First-principles data

We ran DFT-PBEsol on Co2Au5Si [Pbam] and found that its density of states within about 0.4 eV of the Fermi level is 0.705 states/eV per atom, its spin polarisation near the Fermi level is -47.99 % and its largest spin moment on one atom is 0.969 μB.
When Ta8Nb2Pt [C2/m] is calculated with DFT-r2SCAN, the density of states within about 0.4 eV of the Fermi level is 0.881 states/eV per atom.